Calculated properties

La4Sb3S [P2/c], (10-1) surface
functional: r2SCAN meta-GGA
NH₂ adsorption energy (r2SCAN): -0.63 eV

Al₈Cr₄Ho(1 0 0) slab [I4/mmm, no. 139]
functional: r2SCAN meta-GGA
remark: on the Al side of (100), next to Al and Cr
r2SCAN dissociative adsorption energy of H₂ (adjacent fragments): -1.18 eV

SnCoNb half-Heusler(1 1 0) slab
functional: r2SCAN meta-GGA
remark: on (110), N next to Co and Nb, H to Co
energy barrier for NH₃ dissociation from the molecularly adsorbed state (r²SCAN): 0.45 eV
E_TS for NH₃ dissociation in r2SCAN: -0.92 eV

MgTeO₄ [P2₁/c, no. 14]
functional: r2SCANh
ΔH_f: -1.77 eV per atom